Relaxed structures from a DFT study of HfF2 adsorbed on Hf/N-terminated HfN(100)

They can include metastable forms and reference structures, such as a clean host or a free molecule. Learned potentials proposed many of the starting structures, and made any amorphous part.

A slab (F2Hf41N40), relaxed in rev-vdW-DF2 with the first 40 atoms held:
83
Lattice="10.1277 0 0 0 10.1277 0 0 0 25" pbc="T T F"
N 0.01 0 6
Hf 5.074 0 6
N 3.048 1.013 6
Hf 8.112 1.013 6
Hf 1.023 2.026 6
N 6.087 2.026 6
Hf 4.061 3.038 6
N 9.125 3.038 6
N 2.035 4.051 6
Hf 7.099 4.051 6
Hf 0.01 5.064 6
N 5.074 5.064 6
Hf 3.048 6.077 6
N 8.112 6.077 6
N 1.023 7.089 6
Hf 6.087 7.089 6
N 4.061 8.102 6
Hf 9.125 8.102 6
Hf 2.035 9.115 6
N 7.099 9.115 6
Hf 0.01 0 8.265
N 5.074 0 8.265
Hf 3.048 1.013 8.265
N 8.112 1.013 8.265
N 1.023 2.026 8.265
Hf 6.087 2.026 8.265
N 4.061 3.038 8.265
Hf 9.125 3.038 8.265
Hf 2.035 4.051 8.265
N 7.099 4.051 8.265
N 0.01 5.064 8.265
Hf 5.074 5.064 8.265
N 3.048 6.077 8.265
Hf 8.112 6.077 8.265
Hf 1.023 7.089 8.265
N 6.087 7.089 8.265
Hf 4.061 8.102 8.265
N 9.125 8.102 8.265
N 2.035 9.115 8.265
Hf 7.099 9.115 8.265
Hf 5.069 0.021 10.525
Hf 8.098 1.019 10.527
Hf 1.046 2.031 10.524
Hf 7.076 4.045 10.524
Hf 0.024 5.058 10.527
Hf 3.054 6.056 10.525
Hf 6.081 7.081 10.52
Hf 9.125 8.102 10.518
Hf 2.042 9.124 10.519
N 0.009 0.005 10.557
N 3.051 1.013 10.559
N 6.088 2.027 10.555
Hf 4.061 3.038 10.626
N 9.125 3.038 10.551
N 2.034 4.05 10.555
N 5.071 5.064 10.559
N 8.113 6.072 10.557
N 1.026 7.092 10.555
N 4.061 8.102 10.561
N 7.097 9.113 10.555
Hf 9.125 3.039 12.693
Hf 8.131 6.081 12.704
Hf 1.023 7.101 12.701
Hf 4.061 8.102 12.704
Hf 7.099 9.103 12.701
Hf 10.119 10.124 12.704
Hf 3.015 0.949 12.789
N 8.13 1.003 12.845
N 1.001 2.017 12.805
Hf 6.153 1.991 12.787
N 4.061 3.038 12.828
Hf 1.969 4.085 12.787
N 7.121 4.06 12.805
Hf 5.107 5.128 12.789
N 10.12 5.074 12.845
N 3.04 6.098 12.81
N 9.125 8.102 12.845
N 5.082 10.107 12.81
N 6.096 7.101 12.855
N 2.026 9.103 12.855
Hf 4.061 3.038 14.866
F 5.883 2.129 15.043
F 2.239 3.946 15.043

A slab (F2Hf41N40), relaxed in rev-vdW-DF2 with the first 40 atoms held:
83
Lattice="10.1277 0 0 0 10.1277 0 0 0 25" pbc="T T F"
N 0.01 0 6
Hf 5.074 0 6
N 3.048 1.013 6
Hf 8.112 1.013 6
Hf 1.023 2.026 6
N 6.087 2.026 6
Hf 4.061 3.038 6
N 9.125 3.038 6
N 2.035 4.051 6
Hf 7.099 4.051 6
Hf 0.01 5.064 6
N 5.074 5.064 6
Hf 3.048 6.077 6
N 8.112 6.077 6
N 1.023 7.089 6
Hf 6.087 7.089 6
N 4.061 8.102 6
Hf 9.125 8.102 6
Hf 2.035 9.115 6
N 7.099 9.115 6
Hf 0.01 0 8.265
N 5.074 0 8.265
Hf 3.048 1.013 8.265
N 8.112 1.013 8.265
N 1.023 2.026 8.265
Hf 6.087 2.026 8.265
N 4.061 3.038 8.265
Hf 9.125 3.038 8.265
Hf 2.035 4.051 8.265
N 7.099 4.051 8.265
N 0.01 5.064 8.265
Hf 5.074 5.064 8.265
N 3.048 6.077 8.265
Hf 8.112 6.077 8.265
Hf 1.023 7.089 8.265
N 6.087 7.089 8.265
Hf 4.061 8.102 8.265
N 9.125 8.102 8.265
N 2.035 9.115 8.265
Hf 7.099 9.115 8.265
Hf 8.112 1.013 10.517
Hf 1.029 2.035 10.52
Hf 4.056 3.059 10.525
Hf 7.086 4.058 10.526
Hf 0.033 5.069 10.524
Hf 6.064 7.084 10.524
Hf 9.139 8.096 10.527
Hf 2.041 9.094 10.526
Hf 5.067 10.118 10.52
N 0.013 0.003 10.555
N 3.049 1.013 10.56
N 6.084 2.023 10.555
N 9.124 3.043 10.557
N 2.039 4.052 10.559
N 5.075 5.065 10.555
Hf 3.048 6.077 10.625
N 8.112 6.077 10.55
N 1.021 7.088 10.555
N 4.058 8.102 10.559
N 7.1 9.11 10.557
Hf 0.011 0.011 12.701
Hf 3.048 1.013 12.704
Hf 6.086 2.014 12.701
Hf 9.107 3.034 12.704
Hf 8.113 6.076 12.693
Hf 7.118 9.119 12.704
N 8.112 1.013 12.843
N 4.07 3.017 12.81
Hf 2.002 3.987 12.789
N 7.117 4.041 12.844
Hf 5.141 5.03 12.787
N 10.117 5.055 12.805
N 3.048 6.077 12.828
Hf 0.957 7.124 12.787
N 6.108 7.098 12.805
N 9.107 8.112 12.845
Hf 4.094 8.167 12.789
N 2.027 9.136 12.81
N 5.084 0.012 12.855
N 1.013 2.014 12.855
Hf 3.049 6.076 14.866
F 4.871 5.168 15.041
F 1.227 6.986 15.042
